Within r2SCAN, Y2RhSn2 in C2/m, monoclinic is found to have a C11 of 154 GPa, a C12 of 56.5 GPa, a C13 of 50.6 GPa, a C22 of 140 GPa, a C23 of 74.5 GPa and a C33 of 130 GPa.

Y6SiTe3S2 in C2/m, monoclinic was studied in r2SCAN+rVV10, where its C46 equals 23.1 GPa.

Within r2SCAN+rVV10, TaSbF10 in P-1, triclinic is found to have a C11 of 53.5 GPa, a C12 of 13.2 GPa, a C13 of 3.4 GPa, a C22 of 36.6 GPa, a C23 of 5.8 GPa and a C33 of 26.1 GPa.

K4P2S6 in P21/c, monoclinic was studied in r2SCAN+rVV10, where its C44 equals 13.4 GPa, its C55 equals 9.1 GPa, its C66 equals 7.5 GPa, its C15 equals -0.1 GPa, its C25 equals 1.2 GPa and its C35 equals 2.8 GPa.

Within r2SCAN, SrV3O9 in C2221, orthorhombic is found to have a C11 of 85.1 GPa, a C12 of 28.6 GPa, a C13 of 10.0 GPa, a C22 of 49.8 GPa, a C23 of 6.4 GPa and a C33 of 48.9 GPa.

Within r2SCAN, CaPtAl4 in Cmcm is found to have a C11 of 170 GPa, a C12 of 32.8 GPa, a C13 of 70.7 GPa, a C22 of 173 GPa, a C23 of 49.5 GPa and a C33 of 116 GPa.

Within r2SCAN+U, AgNiCo2F8 in Cmmm, orthorhombic (remark: elastically unstable) is found to have a C11 of 202 GPa, a C12 of 30.4 GPa, a C13 of 102 GPa, a C22 of 200 GPa, a C23 of 83.6 GPa and a C33 of 190 GPa.

Within r2SCAN, double perovskite Sr2HoTaO6 is found to have a C44 of 84.5 GPa, a C55 of 76.7 GPa, a C66 of 93.7 GPa, a C15 of -1.3 GPa, a C25 of 5.9 GPa and a C35 of -7.1 GPa.

Within r2SCAN, Sr2Pd3Sn in R-3m, rhombohedral is found to have a C11 of 117 GPa, a C12 of 42.6 GPa, a C13 of 61.7 GPa, a C33 of 143 GPa, a C44 of 15.4 GPa and a C14 of 3.1 GPa.

Fe2AlB2 in Cmmm, orthorhombic was studied in r2SCAN, where its C44 equals 145 GPa, its C55 equals 182 GPa and its C66 equals 146 GPa.

Within r2SCAN, Sc4GeBiSe2 in P2/m, monoclinic is found to have a C46 of 14.8 GPa.

W6MoCr in Cmmm was studied in r2SCAN, where its C11 equals 528 GPa, its C12 equals 187 GPa, its C13 equals 187 GPa, its C22 equals 496 GPa, its C23 equals 214 GPa and its C33 equals 491 GPa.